Crystal, Space group, Case, Method, Remark, Result
clean Mo(110) surface, -, "inhibitor layer of acetylacetone (enol) (bound by Hacac → C5H7O2* + ½ H2), cell footprint 1.54 nm²", optB88-vdW//r²SCAN+rVV10, r2SCAN+rVV10 missed its lab check on layers' densities and losses; this form may be reached only by further steps, maximum coverage before sites run out or added molecules gain over 2.0 eV less than the first 3.3 molecules per nm²
the gas-phase dissociation CH2FCl⁺ → CH2F + Cl⁺, -, -, ωB97M-V//ωB97X-D3(BJ), not checked against measurements, D(0 K) 5.13 eV
α-quartz GeO2, P3121, In on Ge's site, HSE, not converged with the cell's size; the host's gap may be too narrow; not checked against measurements, (+3/-1) defect level above the top of the valence band 1.77 eV; (+3/-1) defect level below the bottom of the conduction band 4.09 eV
amorphous InGaZnO4 with a low mass density of 5.24 g cm⁻³, -, "Zn atom (bonded to 5 O at 2.00 to 2.18 Å), pristine, quenched model 2", LAK on r²SCAN geometries, "such values missed their lab check; a learned potential made the glass; the sign means little, as η is near 1", C_Q (e²qQ/h) of ⁶⁷Zn -20.7 MHz
VAl3 (101), "I4/mmm, #139", "outer planes as cut: Al/Al/Al/V at depths of 0.0/0.9/1.7/2.6 Å, axes: 3.8 × 3.8 × 8.3 Å", rev-vdW-DF2, not checked against measurements, E_surf (at mid-range chemical potentials) 1.78 J/m^2; E_surf (Al-poor limit) 2.02 J/m^2; E_surf (Al-rich limit) 1.53 J/m^2
second intermediate in the aqueous cleavage of the Si-O bond of Si(OCH2CH3)3-OCH2CH3 by water, -, "3 further explicit waters, in pure water, associative path; at this point: adduct", ωB97M-V/SMD//B3LYP-D4, -, Wiberg bond index of the Si–O bond to the leaving group 0.53; IAO-derived charge of the silicon center 1.83 e; IAO charge on the leaving O -0.73 e
the second transition state in the aqueous oxidation of the Si-Si bond of SiH2(OH)-Si(OH)3 (a cluster model of silicon) by HO2⁻, -, "3 further explicit waters, etchant at 1 mol/L, multistep oxidation; at this point: Si-O forms, Si-Si breaks, O-O breaks and H transfer", B3LYP-D4/C-PCM, -, Si–Si distance to the leaving group 2.431 Å; magnitude of the imaginary vibrational frequency 257 cm^-1
single Sn adatom on freestanding single-layer h-BN with an N-centred tetravacancy (central N and its three neighbours removed), -, -, r²SCAN+rVV10, "not checked against measurements; the atom falls into the opening, which then holds it; leaving the opening costs more", energy barrier for passing through the monolayer from the landing site 0.00 eV